Simulation summary

Task: estimate the r2SCAN+rVV10 result for RbBaBi6 [Fm-3m].
Answer: net magnetic moment 0.00 μB per atom

Q: What does r2SCAN+rVV10 give for TiBi2 [I4/mcm]?
A: The net magnetic moment is 0.00 μB per atom.

Q: What does r²SCAN give for Sr2Sc2O5 [P-3m1]?
A: The net magnetic moment is 0.00 μB per atom.

Q: What does r²SCAN give for Sr2ZnTl2Sn [P3m1]?
A: The net magnetic moment is 0.00 μB per atom.

Q: What does r²SCAN give for Sr4TiV3O12 [Im-3m]?
A: The net magnetic moment is 0.15 μB per atom.

Task: estimate the r²SCAN result for SrCoRh [P4/nmm].
Answer: net magnetic moment 0.00 μB per atom

Task: estimate the HSE06 result for Y2NiSiO6 [P21].
Answer: net magnetic moment 0.00 μB per atom

Task: estimate the r²SCAN result for α-manganese(II) sulfide.
Answer: net magnetic moment 0.00 μB per atom